BaGeSi₃O₉ (No. 188), point defect V_O, 6k site at (0.41, 0.26, 0.25); r2SCAN with HSE06 band edges (remark: further charges may be stable); ZPL of the conduction-band-to-defect transition (initial charge state +1): 3.45 eV; relaxation energy E_rel (electron capture, initial charge +1): 2.65 eV; mean energy of the phonons coupled to electron capture by a center of charge +1: 42 meV; lower bound to the Huang-Rhys S factor for electron capture at a centre in charge state +1: 62.7; classical energy barrier to non-radiative electron capture by the defect in charge state +1: 0.06 eV
(100)-oriented ordered SiSe₁.₅S₀.₅ surface (No. 8), Se termination above S, from the bulk band edges; HSE06 hybrid DFT; E_vac − E_VBM: 6.51 eV
(0001)-oriented NdAu₃Al₇ surface (No. 167), half a plane of Al termination above Nd; r2SCAN meta-GGA; work function φ: 3.59 eV
Pr2O2Te (I4/mmm), Zr on Pr's site, in the growth that favours it most; r2SCAN with HSE06 band edges (remark: further charges may be stable); formation energy ΔEf with the Fermi level at the center of the bandgap: 0.13 eV
La₆WO₁₂ (No. 148), point defect N_O, at (0.04, 0.86, 0.89), Wyckoff 18f; r2SCAN with HSE06 band edges; number of unpaired electrons (q = +3): 0.00; number of unpaired electrons (q = +2): 1; number of unpaired electrons (q = +1): 0.00; number of unpaired electrons (q = -1): 0.00
CaZn2N2 (P-3m1), (01-11) surface, ending in N over CaZn2, from the bulk band edges; HSE06 hybrid DFT; E_vac − E_VBM: 3.27 eV
Ca₃Ga₂P₄ (No. 15), point defect P_Ga; HSE06 hybrid DFT; E(+2/0) - E_VBM: 0.51 eV; E_CBM - E(+2/0): 1.17 eV; E(0/-2) - E_VBM: 1.20 eV; E_CBM - E(0/-2): 0.48 eV
In₃AsSe₆ (No. 2), point defect Seᵢ; HSE06 hybrid DFT; E(+2/0) - E_VBM: 0.37 eV; E_CBM - E(+2/0): 1.04 eV